Simulation summary

As5Ga2In3 (space group R3m, rhombohedral), ε_biax = -1.5% in the (0001) plane; N12; ΔE vs. the undeformed cell 5.028 meV atom⁻¹; mean in-plane stress (negative in compression) -2.007 GPa
Ni4Pt (space group I4/m, tetragonal), uniaxial strain ∥ [110]: -3%; MEAM (force field); ΔE vs. the undeformed cell 6.694 meV atom⁻¹; axial stress under uniaxial loading (tensile positive) -5.933 GPa